Computed values

Hf$_{5}$Ru$_{6}$Al (Immm, #71)
functional: r2SCAN meta-GGA
states at the Fermi level per eV per atom of its element (Hf 5d): 0.12
states at the Fermi level per eV per atom of its element (Ru 4d): 0.13
states at the Fermi level per eV per atom of its element (Al 3p): 0.19

Sr$_{3}$Pt$_{4}$Ge$_{2}$ (C2/m, #12)
functional: r2SCAN meta-GGA
states at the Fermi level per eV per atom of its element (Sr 4d): 0.26
states at the Fermi level per eV per atom of its element (Pt 5d): 0.25
states at the Fermi level per eV per atom of its element (Ge 4s): 0.056
states at the Fermi level per eV per atom of its element (Ge 4p): 0.46

ScTa2Ru (Immm)
functional: r2SCAN meta-GGA
states at the Fermi level per eV per atom of its element (Sc 3d): 0.40
states at the Fermi level per eV per atom of its element (Ta 5d): 0.82
states at the Fermi level per eV per atom of its element (Ru 4d): 0.32

Sc$_{6}$Al$_{2}$N (Fm$\bar{3}$m, #225)
functional: r2SCAN meta-GGA
states at the Fermi level per eV per atom of its element (Sc 3d): 1.14
states at the Fermi level per eV per atom of its element (Al 3p): 0.20
states at the Fermi level per eV per atom of its element (N 2p): 0.12

K$_{5}$OCl (C2/c, #15)
functional: r2SCAN+rVV10
states at the Fermi level per eV per atom of its element (O 2p): 0.10
states at the Fermi level per eV per atom of its element (Cl 3p): 0.043

Rh$_{3}$Cu (C2/m, #12)
functional: r2SCAN meta-GGA
states at the Fermi level per eV per atom of its element (Rh 4d): 1.02
states at the Fermi level per eV per atom of its element (Cu 3d): 0.36

NiPd$_{8}$Ag$_{2}$ (C2/m, #12)
functional: r2SCAN meta-GGA
states at the Fermi level per eV per atom of its element (Ni 3d): 0.62
states at the Fermi level per eV per atom of its element (Pd 4d): 0.90
states at the Fermi level per eV per atom of its element (Ag 4d): 0.11

Ta$_{2}$SeS$_{3}$ (P$\bar{6}$m2, #187)
functional: r2SCAN+rVV10
states at the Fermi level per eV per atom of its element (Ta 5d): 1.04
states at the Fermi level per eV per atom of its element (Se 4p): 0.15
states at the Fermi level per eV per atom of its element (S 3p): 0.14